Simulation summary

optB88-vdW//rev-vdW-DF2 run on H₂ adsorbed on Rh(111) precovered with 1.9 hfac per nm², 1.57 nm² cell, hfac: hexafluoroacetylacetonate (remark: the same calculation in rev-vdW-DF2 missed its lab check on clean surfaces; it may split as it lands; the clean surface's cell may differ in width) finished: adsorption energy relative to that on the clean surface (positive = destabilized) = 0.02 eV
r2SCAN+rVV10//rev-vdW-DF2 run on NH₂ on EtCp-precovered Ir(211) (1.6 EtCp/nm²), surface cell area 1.82 nm² (remark: the same calculation in rev-vdW-DF2 missed its lab check on clean surfaces; the clean surface's cell may differ in width) finished: adsorption energy relative to that on the clean surface (positive = destabilized) = 0.20 eV
rev-vdW-DF2 run on NH2 adsorbed on Ru(0001) precovered with 1.9 Me-amd per nm², 1.59 nm² cell, Me-amd: N,N'-dimethylacetamidinate (remark: this method missed its lab check on clean surfaces; the clean surface's cell may differ in width) finished: adsorption energy relative to that on the clean surface (positive = destabilized) = 0.22 eV
optB88-vdW//rev-vdW-DF2 run on HCHO adsorbed on Mo(110) already carrying 2.9 (CH₃)₃CN adsorbates per square nanometre, surface cell area 1.75 nm² (remark: the same calculation in rev-vdW-DF2 missed its lab check on clean surfaces; the clean surface's cell may differ in width) finished: adsorption energy relative to that on the clean surface (positive = destabilized) = 0.21 eV
rev-vdW-DF2 run on atomic I adsorbed on Ni/Si-terminated NiSi(111) precovered with 0.6 iPr-dad per nm², 1.54 nm² cell, iPr-dad: 1,4-diisopropyl-1,4-diazabutadiene (remark: this method missed its lab check on clean surfaces; the clean surface's cell may differ in width) finished: adsorption energy relative to that on the clean surface (positive = destabilized) = -0.10 eV